Simulation summary

- m-HfO2, complex formed by F substituting for O and Lu substituting for Hf, ground-state configuration in each charge state: HSE06 hybrid DFT (remark: not checked against measurements) change in formation energy at a hydrostatic volume change of -1.5% (charge 0) 94 meV, change in formation energy at a hydrostatic volume change of +1.5% (charge 0) -96 meV, change in formation energy at -2% biaxial strain in the (001) plane (charge 0) 158 meV, change in formation energy at +2% biaxial strain in the (001) plane (charge 0) -166 meV, change in formation energy at -1% strain under uniaxial stress along [100] (charge 0) 34 meV, change in formation energy at +1% strain under uniaxial stress along [100] (charge 0) -38 meV
- GaN, complex formed by Fe substituting for Ga and Ge substituting for Ga, ground-state configuration in each charge state: HSE06 hybrid DFT (remark: not checked against measurements) change in formation energy at a hydrostatic volume change of -1.5% (charge +1, Fermi level at the valence band top) 0 meV, change in formation energy at a hydrostatic volume change of +1.5% (charge +1, Fermi level at the valence band top) 0 meV, change in formation energy at -2% biaxial strain in the (001) plane (charge +1, Fermi level at the valence band top) 64 meV, change in formation energy at +2% biaxial strain in the (001) plane (charge +1, Fermi level at the valence band top) 66 meV, change in formation energy at -1% strain under uniaxial stress along [100] in the most favourable orientation (charge +1, Fermi level at the valence band top) 46 meV, change in formation energy at +1% strain under uniaxial stress along [100] in the most favourable orientation (charge +1, Fermi level at the valence band top) 24 meV
- α-Al2O3 [R-3c], C on O's site next to Mg on Al's site, in its lowest form at each charge: HSE06 hybrid DFT (remark: not checked against measurements) change in formation energy at a hydrostatic volume change of -1.5% (charge +1, Fermi level at the valence band top) 202 meV, change in formation energy at a hydrostatic volume change of +1.5% (charge +1, Fermi level at the valence band top) -205 meV, change in formation energy at -2% biaxial strain in the (001) plane (charge +1, Fermi level at the valence band top) 645 meV, change in formation energy at +2% biaxial strain in the (001) plane (charge +1, Fermi level at the valence band top) -458 meV, change in formation energy at -1% strain under uniaxial stress along [100] in the most favourable orientation (charge +1, Fermi level at the valence band top) 63 meV, change in formation energy at +1% strain under uniaxial stress along [100] in the most favourable orientation (charge +1, Fermi level at the valence band top) -180 meV
- 4H-SiC [P63mc], complex formed by Mg substituting for Si and a C self-interstitial, ground-state configuration in each charge state: HSE06 hybrid DFT (remark: not checked against measurements) change in formation energy at a hydrostatic volume change of -1.5% (charge -1, Fermi level at the valence band top) 387 meV, change in formation energy at a hydrostatic volume change of +1.5% (charge -1, Fermi level at the valence band top) -381 meV, change in formation energy at -2% biaxial strain in the (001) plane (charge -1, Fermi level at the valence band top) 949 meV, change in formation energy at +2% biaxial strain in the (001) plane (charge -1, Fermi level at the valence band top) -1146 meV, change in formation energy at -1% strain under uniaxial stress along [100] in the most favourable orientation (charge -1, Fermi level at the valence band top) 63 meV, change in formation energy at +1% strain under uniaxial stress along [100] in the most favourable orientation (charge -1, Fermi level at the valence band top) -384 meV
- α-quartz SiO2, complex formed by C substituting for Si and Ge substituting for Si, ground-state configuration in each charge state: HSE06 hybrid DFT (remark: the supercell may bias an open shell's anisotropy; not checked against measurements) change in formation energy at a hydrostatic volume change of -1.5% (charge +1, Fermi level at the valence band top) -47 meV, change in formation energy at a hydrostatic volume change of +1.5% (charge +1, Fermi level at the valence band top) 53 meV, change in formation energy at -2% biaxial strain in the (001) plane (charge +1, Fermi level at the valence band top) -132 meV, change in formation energy at +2% biaxial strain in the (001) plane (charge +1, Fermi level at the valence band top) 150 meV, change in formation energy at -1% strain under uniaxial stress along [100] in the most favourable orientation (charge +1, Fermi level at the valence band top) -75 meV, change in formation energy at +1% strain under uniaxial stress along [100] in the most favourable orientation (charge +1, Fermi level at the valence band top) 20 meV
- InP, Ir substituting for In, ground-state configuration in each charge state: HSE06 hybrid DFT (remark: the spin is unsure) change in formation energy at a hydrostatic volume change of -1.5% (charge 0) -108 meV, change in formation energy at a hydrostatic volume change of +1.5% (charge 0) 104 meV, change in formation energy at -2% biaxial strain in the (001) plane in the most favourable orientation (charge 0) -209 meV, change in formation energy at +2% biaxial strain in the (001) plane in the most favourable orientation (charge 0) -2 meV, change in formation energy at -1% strain under uniaxial stress along [110] in the most favourable orientation (charge 0) -61 meV, change in formation energy at +1% strain under uniaxial stress along [110] in the most favourable orientation (charge 0) -1 meV
- cubic Sc2O3 [Ia-3], N on O's site next to N on O's site, in its lowest form at each charge: HSE06 hybrid DFT (remark: the supercell may bias an open shell's anisotropy; not checked against measurements) change in formation energy at a hydrostatic volume change of -1.5% (charge +2, Fermi level at the valence band top) 112 meV, change in formation energy at a hydrostatic volume change of +1.5% (charge +2, Fermi level at the valence band top) -113 meV, change in formation energy at -2% biaxial strain in the (001) plane in the most favourable orientation (charge +2, Fermi level at the valence band top) 67 meV, change in formation energy at +2% biaxial strain in the (001) plane in the most favourable orientation (charge +2, Fermi level at the valence band top) -123 meV, change in formation energy at -1% strain under uniaxial stress along [110] in the most favourable orientation (charge +2, Fermi level at the valence band top) -24 meV, change in formation energy at +1% strain under uniaxial stress along [110] in the most favourable orientation (charge +2, Fermi level at the valence band top) -24 meV
- cubic C [Fd-3m], complex formed by substitutional Mg and substitutional S, ground-state configuration in each charge state: HSE06 hybrid DFT change in formation energy at a hydrostatic volume change of -1.5% (charge 0) 711 meV, change in formation energy at a hydrostatic volume change of +1.5% (charge 0) -699 meV, change in formation energy at -2% biaxial strain in the (001) plane in the most favourable orientation (charge 0) 1663 meV, change in formation energy at +2% biaxial strain in the (001) plane in the most favourable orientation (charge 0) -1647 meV, change in formation energy at -1% strain under uniaxial stress along [110] in the most favourable orientation (charge 0) 290 meV, change in formation energy at +1% strain under uniaxial stress along [110] in the most favourable orientation (charge 0) -530 meV
- hexagonal La2O3, complex formed by N substituting for O and Si substituting for La, ground-state configuration in each charge state: HSE06 hybrid DFT (remark: not checked against measurements) change in formation energy at a hydrostatic volume change of -1.5% (charge 0) -28 meV, change in formation energy at a hydrostatic volume change of +1.5% (charge 0) 3 meV, change in formation energy at -2% biaxial strain in the (001) plane (charge 0) -522 meV, change in formation energy at +2% biaxial strain in the (001) plane (charge 0) 306 meV, change in formation energy at -1% strain under uniaxial stress along [100] in the most favourable orientation (charge 0) -44 meV, change in formation energy at +1% strain under uniaxial stress along [100] in the most favourable orientation (charge 0) 20 meV
- cubic BAs [F-43m], Sn on B's site, in its lowest form at each charge: HSE06 hybrid DFT (remark: a charge isn't stable at this strain; not checked against measurements) change in formation energy at a hydrostatic volume change of -1.5% (charge 0) 324 meV, change in formation energy at a hydrostatic volume change of +1.5% (charge 0) -315 meV, change in formation energy at -2% biaxial strain in the (001) plane (charge 0) 604 meV, change in formation energy at +2% biaxial strain in the (001) plane (charge 0) -730 meV, change in formation energy at -1% strain under uniaxial stress along [110] (charge 0) 146 meV, change in formation energy at +1% strain under uniaxial stress along [110] (charge 0) -194 meV
- zinc-blende GaAs [F-43m], interstitial Rh, in its lowest form at each charge: HSE06 hybrid DFT change in formation energy at a hydrostatic volume change of -1.5% (charge 0) 66 meV, change in formation energy at a hydrostatic volume change of +1.5% (charge 0) -62 meV, change in formation energy at -2% biaxial strain in the (001) plane in the most favourable orientation (charge 0) -40 meV, change in formation energy at +2% biaxial strain in the (001) plane in the most favourable orientation (charge 0) -172 meV, change in formation energy at -1% strain under uniaxial stress along [110] in the most favourable orientation (charge 0) -18 meV, change in formation energy at +1% strain under uniaxial stress along [110] in the most favourable orientation (charge 0) -41 meV
- zinc-blende AlAs [F-43m], vanadium (V, which isn't a vacancy) on Al's site, in its lowest form at each charge: HSE06 hybrid DFT (remark: not checked against measurements) change in formation energy at a hydrostatic volume change of -1.5% (charge -1, Fermi level at the valence band top) 42 meV, change in formation energy at a hydrostatic volume change of +1.5% (charge -1, Fermi level at the valence band top) -44 meV, change in formation energy at -2% biaxial strain in the (001) plane in the most favourable orientation (charge -1, Fermi level at the valence band top) -48 meV, change in formation energy at +2% biaxial strain in the (001) plane in the most favourable orientation (charge -1, Fermi level at the valence band top) -232 meV, change in formation energy at -1% strain under uniaxial stress along [110] in the most favourable orientation (charge -1, Fermi level at the valence band top) -59 meV, change in formation energy at +1% strain under uniaxial stress along [110] in the most favourable orientation (charge -1, Fermi level at the valence band top) -68 meV
- rutile SnO2 [P42/mnm], complex formed by Al substituting for Sn and Al substituting for Sn, ground-state configuration in each charge state: HSE06 hybrid DFT (remark: the pair may not be bound; not checked against measurements) change in formation energy at a hydrostatic volume change of -1.5% (charge -2, Fermi level at the valence band top) -278 meV, change in formation energy at a hydrostatic volume change of +1.5% (charge -2, Fermi level at the valence band top) 253 meV, change in formation energy at -2% biaxial strain in the (001) plane (charge -2, Fermi level at the valence band top) -339 meV, change in formation energy at +2% biaxial strain in the (001) plane (charge -2, Fermi level at the valence band top) 207 meV, change in formation energy at -1% strain under uniaxial stress along [100] in the most favourable orientation (charge -2, Fermi level at the valence band top) -24 meV, change in formation energy at +1% strain under uniaxial stress along [100] in the most favourable orientation (charge -2, Fermi level at the valence band top) 34 meV
- AlN, complex formed by Hf substituting for Al and Ti substituting for Al, ground-state configuration in each charge state: HSE06 hybrid DFT (remark: not checked against measurements) change in formation energy at a hydrostatic volume change of -1.5% (charge 0) 281 meV, change in formation energy at a hydrostatic volume change of +1.5% (charge 0) -274 meV, change in formation energy at -2% biaxial strain in the (001) plane (charge 0) 634 meV, change in formation energy at +2% biaxial strain in the (001) plane (charge 0) -704 meV, change in formation energy at -1% strain under uniaxial stress along [100] in the most favourable orientation (charge 0) 70 meV, change in formation energy at +1% strain under uniaxial stress along [100] in the most favourable orientation (charge 0) -153 meV
- monoclinic ZrO2 [P21/c], F on O's site next to Sr on Zr's site, in its lowest form at each charge: HSE06 hybrid DFT (remark: not checked against measurements) change in formation energy at a hydrostatic volume change of -1.5% (charge -1, Fermi level at the valence band top) 239 meV, change in formation energy at a hydrostatic volume change of +1.5% (charge -1, Fermi level at the valence band top) -241 meV, change in formation energy at +2% biaxial strain in the (001) plane (charge -1, Fermi level at the valence band top) -456 meV, change in formation energy at -1% strain under uniaxial stress along [100] (charge -1, Fermi level at the valence band top) 109 meV, change in formation energy at +1% strain under uniaxial stress along [100] (charge -1, Fermi level at the valence band top) -117 meV
- β-Ga2O3 [C2/m], complex formed by Fe substituting for Ga and Zn substituting for Ga, ground-state configuration in each charge state: HSE06 hybrid DFT (remark: the supercell may bias an open shell's anisotropy; not checked against measurements) change in formation energy at a hydrostatic volume change of -1.5% (charge -1, Fermi level at the valence band top) 82 meV, change in formation energy at a hydrostatic volume change of +1.5% (charge -1, Fermi level at the valence band top) -82 meV, change in formation energy at -2% biaxial strain in the (001) plane (charge -1, Fermi level at the valence band top) 141 meV, change in formation energy at +2% biaxial strain in the (001) plane (charge -1, Fermi level at the valence band top) -264 meV, change in formation energy at -1% strain under uniaxial stress along [100] (charge -1, Fermi level at the valence band top) 21 meV, change in formation energy at +1% strain under uniaxial stress along [100] (charge -1, Fermi level at the valence band top) -23 meV
- GaP, complex formed by S substituting for P and a Ga vacancy, ground-state configuration in each charge state: HSE06 hybrid DFT (remark: the spin is unsure; not checked against measurements) change in formation energy at a hydrostatic volume change of -1.5% (charge 0) -74 meV, change in formation energy at a hydrostatic volume change of +1.5% (charge 0) 52 meV, change in formation energy at -2% biaxial strain in the (001) plane in the most favourable orientation (charge 0) -186 meV, change in formation energy at +2% biaxial strain in the (001) plane in the most favourable orientation (charge 0) 8 meV, change in formation energy at -1% strain under uniaxial stress along [110] in the most favourable orientation (charge 0) -64 meV, change in formation energy at +1% strain under uniaxial stress along [110] in the most favourable orientation (charge 0) -12 meV